Within r²SCAN+rVV10 with HSE06 band edges, SrO (100) (Fm-3m) on a KPrO$_2$ (0001) (R-3m) substrate, fit 2 (remark: 4f levels left out) is found to have a valence band lineup (SrO measured from KPrO$_2$) of -1.74 eV and a conduction band lineup (SrO measured from KPrO$_2$) of -1.99 eV. P212121 BaSiO3(001) on Pnnm RuAs2(001), fit 2 was studied in r²SCAN+rVV10 with HSE06 band edges, where its valence band lineup (BaSiO$_3$ measured from RuAs$_2$) equals -3.03 eV and its conduction band lineup (BaSiO$_3$ measured from RuAs$_2$) equals 2.43 eV. Within r²SCAN+rVV10 with HSE06 band edges, CaF$_2$ (111) (Fm-3m) on a PbTiO$_3$ (100) (P4mm) substrate, fit 2 is found to have a valence band lineup (CaF$_2$ measured from PbTiO$_3$) of -3.67 eV and a conduction band lineup (CaF$_2$ measured from PbTiO$_3$) of 2.96 eV. In experiments on the interface of Si with CdSe, the valence band offset is 1.2 eV (Si's edge is the higher, amorphous Si on cleaved CdSe, photoemission) and the conduction band offset is 0.57 eV (in size, amorphous Si on cleaved CdSe, staggered gaps, photoemission). Within r²SCAN+rVV10 with HSE06 band edges, CdSe (110) (F-43m) on a Si (110) (Fd-3m) substrate, fit 2 is found to have a valence band lineup (CdSe measured from Si) of -1.28 eV and a conduction band lineup (CdSe measured from Si) of -1.01 eV. Ba$_3$V$_2$O$_8$ (0001) (R-3m) on a ScAl$_3$N$_4$ (010) (Cm) [wurtzite (11-20)] substrate was studied in r²SCAN+rVV10 with HSE06 band edges, where its valence band lineup (Ba$_3$V$_2$O$_8$ measured from ScAl$_3$N$_4$) equals -1.68 eV and its conduction band lineup (Ba$_3$V$_2$O$_8$ measured from ScAl$_3$N$_4$) equals -1.38 eV. Pmc21 AlInN2(100) [wurtzite (11-20)] on P63mc InN(10-10) was studied in r²SCAN+rVV10 with HSE06 band edges, where its valence band lineup (AlInN$_2$ measured from InN) equals -0.851 eV and its conduction band lineup (AlInN$_2$ measured from InN) equals 0.980 eV. NaCl (110) (Fm-3m) on a Cu$_3$VSe$_4$ (110) (P-43m) substrate, fit 2 was studied in r²SCAN+rVV10 with HSE06 band edges, where its valence band lineup (NaCl measured from Cu$_3$VSe$_4$) equals -3.08 eV and its conduction band lineup (NaCl measured from Cu$_3$VSe$_4$) equals 1.91 eV. BaMg$_2$Bi$_2$ (0001) (P-3m1) on an Al$_2$O$_3$ (0001) (R-3c) substrate was studied in r²SCAN+rVV10 with HSE06 band edges, where its valence band lineup (BaMg$_2$Bi$_2$ measured from Al$_2$O$_3$) equals 4.95 eV and its conduction band lineup (BaMg$_2$Bi$_2$ measured from Al$_2$O$_3$) equals -2.67 eV. Ba$_2$ZnN$_2$ (110) (I4/mmm) on a MgF$_2$ (101) (P4$_2$/mnm) substrate, fit 2 was studied in r²SCAN+rVV10 with HSE06 band edges, where its valence band lineup (Ba$_2$ZnN$_2$ measured from MgF$_2$) equals 6.33 eV and its conduction band lineup (Ba$_2$ZnN$_2$ measured from MgF$_2$) equals -2.12 eV. Within r²SCAN+rVV10 with HSE06 band edges, F-43m GaP(100) on P63mc ZnO(11-20) is found to have a valence band lineup (GaP measured from ZnO) of 1.46 eV and a conduction band lineup (GaP measured from ZnO) of 1.15 eV. CdZnTe$_2$ (112) (P-4m2) [zincblende (110)] on a SrBi$_2$O$_4$ (100) (C2/m) substrate was studied in r²SCAN+rVV10 with HSE06 band edges, where its valence band lineup (CdZnTe$_2$ measured from SrBi$_2$O$_4$) equals 1.37 eV and its conduction band lineup (CdZnTe$_2$ measured from SrBi$_2$O$_4$) equals -0.638 eV. CaMg$_2$N$_2$ (0001) (P-3m1) on a MoTe$_2$ (0001) (P6$_3$/mmc) substrate was studied in r²SCAN+rVV10 with HSE06 band edges, where its valence band lineup (CaMg$_2$N$_2$ measured from MoTe$_2$) equals 0.542 eV and its conduction band lineup (CaMg$_2$N$_2$ measured from MoTe$_2$) equals 2.64 eV. CuAlSe$_2$ (110) (I-42d) on a CuAlS$_2$ (101) (I-42d) substrate was studied in r²SCAN+rVV10 with HSE06 band edges, where its valence band lineup (CuAlSe$_2$ measured from CuAlS$_2$) equals 0.0314 eV and its conduction band lineup (CuAlSe$_2$ measured from CuAlS$_2$) equals -0.794 eV. Within r²SCAN+rVV10 with HSE06 band edges, InSbS$_3$ (001) (Pnma) on a Nb$_2$O$_5$ (100) (C2/c) substrate is found to have a valence band lineup (InSbS$_3$ measured from Nb$_2$O$_5$) of 1.91 eV and a conduction band lineup (InSbS$_3$ measured from Nb$_2$O$_5$) of -0.0427 eV. P212121 BeO2H2(011) on Fm-3m LiBr(100) was studied in r²SCAN+rVV10 with HSE06 band edges, where its valence band lineup (BeO$_2$H$_2$ measured from LiBr) equals -1.57 eV and its conduction band lineup (BeO$_2$H$_2$ measured from LiBr) equals -0.105 eV. Within r²SCAN+rVV10 with HSE06 band edges, AlF$_3$ (0001) (R-3c) on a WSe$_2$ (0001) (P6$_3$/mmc) substrate, fit 2 is found to have a valence band lineup (AlF$_3$ measured from WSe$_2$) of -8.35 eV and a conduction band lineup (AlF$_3$ measured from WSe$_2$) of 0.983 eV.